Computed values

r2SCAN+U run on NiV₂O₆ (space group C2/m, No. 12), metal: Li finished: onset voltage of reduction relative to lithium = 3.61 V, gravimetric lithium storage capacity in the initial reduction step = 52 mAh/g